Computed values

Crystal & Symmetry & Method & Remark & Energy of mixing from Ti3InN and Sc3InN in the Pm-3m structure [meV/atom] \\
\hline
scandium titanium indium nitride Sc$_2$TiInN & P4/mmm & LDA & doubtful: it includes the strain energy of another functional's geometry & 25.00 \\